Simulation summary

Calculations on the (112) surface of MgCoNi (space group Imma) with r²SCAN yield a surface energy of 1.90 J/m².
Calculations on Ag2CdSnTe3S (space group Cm) with HSE06 yield a lattice thermal conductivity along a at 300 K by the Boltzmann equation in HSE06 of 1.34 W/(m K), a lattice thermal conductivity along b at 300 K by the Boltzmann equation in HSE06 of 1.26 W/(m K), a lattice thermal conductivity along c at 300 K by the Boltzmann equation in HSE06 of 1.21 W/(m K), a free path beyond which half of the heat is carried at 300 K by the Boltzmann equation in HSE06 of 84.2 nm, a mean lattice thermal conductivity with one isotope of each element at 300 K by the Boltzmann equation in HSE06 of 1.24 W/(m K) and a share of the heat-carrying phonons' scattering that is by four-phonon collisions at 300 K by the Boltzmann equation in HSE06 of 21.1 %.
Calculations on CuInSiS4 (space group I-4) (temperature: 300) with HSE06 yield a lattice thermal conductivity along c at 300 K by the Boltzmann equation in HSE06 of 9.08 W/(m K).
Calculations on Pd6CuTe (space group C2/m) with r²SCAN yield an energy of formation of -0.16 eV per atom.
With r²SCAN, we obtain for Zr2BSb (space group P63/mmc) a bulk modulus of 125 GPa.
With r²SCAN, we obtain for Er3CSe2 (space group P-3m1) a shear modulus of 67 GPa and a Young's modulus of 164 GPa.
With r²SCAN, we obtain for CaLaAlO4 (space group Cmcm) a net moment of 0.00 μB per atom.
Calculations on BaCd(CO3)2 (space group R-3) with r²SCAN yield a net moment of 0.00 μB per atom.
With r²SCAN, we obtain for La3FeO6 (space group Cmc21) a largest longitudinal piezoelectric strain coefficient of 1.5 pC/N, a largest longitudinal piezoelectric stress coefficient of 0.12 C/m², a largest transverse coefficient e31,f of a clamped film of 0.33 C/m², a hydrostatic piezoelectric coefficient of 1.73 pC/N, a least principal strain coefficient in a field along the polar axis of -0.8 pC/N and a largest piezoelectric shear coefficient of 3.8 pC/N.
Calculations on La2Cu15Al2 (space group R-3m) with anisotropic Eliashberg theory in r²SCAN yield a superconducting temperature by anisotropic Eliashberg theory in r2SCAN, with any correction for spin-orbit coupling of 0.7 K.
With r²SCAN+rVV10, we obtain for Ba2Hg3Sn (space group Cm) an energy of formation of -0.67 eV per atom.
With DD-r²SCANH with spin-orbit coupling, we obtain for Sr9Cu2Zn4O14 (space group C2/m) an excess of the least direct gap over the band gap by DD-r2SCANH of 0.13 eV.